Crystal  Space group  System  Theory  Result
rhombohedral HfNb2TiSi4 (hafnium niobium titanium silicide)  R3m, rhombohedral  -  r2SCAN  density of states within about 0.2 eV of the Fermi level 0.569 states/eV per atom
hexagonal Ti3Co3GeSi2  P-62m, hexagonal  (0001) in-plane biaxial strain of +1.6%, no out-of-plane cell relaxation  PBE  density of states within about 0.2 eV of the Fermi level 0.833 states/eV per atom; energy relative to the unstrained cell 7.033 meV/atom; mean in-plane stress, positive in tension 5.954 GPa